Computed values

formula & system & method & mean distance from O to 2 O neighbours (for the defect's O with the shorter distance to its nearest O) [Å] & bond length O-O (the 2nd shortest at the defect) [Å] & net spin moment [μB] \\
\hline
baddeleyite (ZrO$_2$) & oxygen self-interstitial neighboring an oxygen self-interstitial, charge state +2, C1 symmetry & r2SCAN & 1.472 & 1.483 & 0 \\